DFT results

Compound  Space group  System  Functional  Density of states within about 0.4 eV of the Fermi energy [states/eV per atom]
ordered HfTa₀.₅Nb₁.₅N₃  P3m1  substitutional Zr on the Hf site (site 1 of 2), substituted fraction x = 1/8  PBEsol  0.278
CuRuNb  I4mm  -  r²SCAN+SOC  0.620